CaPbO$_3$ (space group C2/m, No. 12) by EV93 => hole effective mass (harmonic mean over directions) 2.345 m0
KLaGeF$_6$ (space group P3, No. 143) by EV93 => hole effective mass (harmonic mean over directions) 2.935 m0
Na$_2$LaScSeS$_3$ (space group Pm, No. 6) by AM05 => hole effective mass (harmonic mean over directions) 0.598 m0
CsRbSn$_2$O$_3$ (space group R-3m, No. 166) by WC => hole effective mass (harmonic mean over directions) 0.228 m0
ZrPt$_2$S$_2$Se$_4$ (space group C2/m, No. 12) by r²SCAN+SOC => hole effective mass (harmonic mean over directions) 0.593 m0
AlNbO4 (space group F-43m) by r²SCAN-L (remark: doubtful) => hole effective mass (harmonic mean over directions) 2.380 m0
Mg$_2$Cd$_2$SeTe$_3$ (space group Amm2, No. 38) by TASK => hole effective mass (harmonic mean over directions) 0.452 m0
Ag$_2$SrI$_4$ (space group C2/m, No. 12) by LDA => hole effective mass (harmonic mean over directions) 0.515 m0
Li$_2$AlGaSe$_4$ (space group I-4, No. 82) by r²SCAN => hole effective mass (harmonic mean over directions) 0.557 m0
As$_4$O$_2$Se$_3$S (space group P1, No. 1) by r²SCAN+D4 => hole effective mass (harmonic mean over directions) 0.317 m0
ScGa$_5$N$_6$ (space group P3m1, No. 156) by r²SCAN => hole effective mass (harmonic mean over directions) 0.587 m0
HgSc4As4S (space group R3m) by PBEsol (remark: doubtful: two programs disagree under PBEsol) => hole effective mass (harmonic mean over directions) 2.321 m0
Mg$_2$Hg$_3$Zn$_3$S$_8$ (space group P3m1, No. 156) by r²SCAN => hole effective mass (harmonic mean over directions) 0.478 m0
Cs$_2$K$_2$OI$_2$ (space group I4/mmm, No. 139) by r²SCAN (remark: doubtful) => hole effective mass (harmonic mean over directions) 3.291 m0
Sr$_2$ZnCdO$_2$Te$_2$ (space group Cm, No. 8) by r²SCAN => hole effective mass (harmonic mean over directions) 0.414 m0, highest zone-center phonon frequency of the computed cell 496.6 cm^-1, SrZnOTe–SrCdOTe mixing energy (Cmc21 endmembers as reference) -6.752 meV/atom
NaSrCO$_3$F (space group P-6m2, No. 187) by PBEsol (remark: doubtful) => hole effective mass (harmonic mean over directions) 1.735 m0
MgPbHg$_2$S$_4$ (space group I-42m, No. 121) by r²SCAN => hole effective mass (harmonic mean over directions) 0.789 m0
Mg$_2$CdZnO$_4$ (space group Amm2, No. 38) by PBEsol => hole effective mass (harmonic mean over directions) 0.848 m0, Hill shear modulus 33.99 GPa, VRH-averaged elastic modulus E 93.06 GPa, Poisson's ratio (Hill) 0.369, longitudinal wave velocity of the polycrystalline aggregate 5.910 km s⁻¹
InGa$_2$Al$_3$P$_6$ (space group P-4m2, No. 115) by LAK => hole effective mass (harmonic mean over directions) 0.346 m0
K$_2$Ca$_2$SbAs (space group P4mm, No. 99) by PBEsol (remark: doubtful) => hole effective mass (harmonic mean over directions) 3.690 m0
Y$_2$Sc$_2$AlN$_5$ (space group R3m, No. 160) by r²SCAN => hole effective mass (harmonic mean over directions) 0.426 m0
LiZrNO (space group P-6m2) by SCAN => hole effective mass (harmonic mean over directions) 1.255 m0
Rb$_2$SeF$_4$Br$_2$ (space group I4/mmm, No. 139) by vdW-DF3-opt2 (remark: doubtful) => hole effective mass (harmonic mean over directions) 0.595 m0
Ca3Nb2O8 (space group R-3m) by r²SCAN (remark: doubtful) => hole effective mass (harmonic mean over directions) 1.894 m0
InGa$_3$Al$_4$Sb$_8$ (space group R3m, No. 160) by r²SCAN => hole effective mass (harmonic mean over directions) 0.179 m0, Hill shear modulus 31.54 GPa, VRH-averaged elastic modulus E 78.95 GPa, elastic constant C$_{11}$ 100.0 GPa, elastic constant C$_{12}$ 31.86 GPa
ordered Ge$_{0.9}$Si$_{0.1}$ (space group I-4, No. 82) by r²SCAN+SOC => hole effective mass (harmonic mean over directions) 0.069 m0
Sc$_2$SnGeO$_7$ (space group Cm, No. 8) by MGGAC => hole effective mass (harmonic mean over directions) 2.202 m0
Na2LiN9 (space group C2/m) by r²SCAN+D3(BJ) => hole effective mass (harmonic mean over directions) 2.165 m0, highest zone-center phonon frequency of the computed cell 2205 cm^-1, LiN$_3$–NaN$_3$ mixing energy (C2/m endmembers as reference) 8.025 meV/atom
AuZn2AlTe4 (space group I-42m) by r²SCAN => hole effective mass (harmonic mean over directions) 0.250 m0
BeZn$_3$Cd$_2$S$_4$Se$_2$ (space group P1, No. 1) by r²SCAN => hole effective mass (harmonic mean over directions) 0.429 m0, highest zone-center phonon frequency of the computed cell 499.6 cm^-1, Be$_2$CdS$_2$Se–Zn$_2$CdS$_2$Se mixing energy (Cmc21 endmembers as reference) 5.094 meV/atom
Ba2MgSe3 (space group Immm) by WC => hole effective mass (harmonic mean over directions) 0.464 m0, median optical transition energy 5.157 eV
LiCa$_2$PO (space group P4/mmm, No. 123) by PBEsol => hole effective mass (harmonic mean over directions) 0.164 m0, Hill shear modulus 57.08 GPa, VRH-averaged elastic modulus E 135.3 GPa, elastic constant C$_{11}$ 164.8 GPa, elastic constant C$_{12}$ 35.98 GPa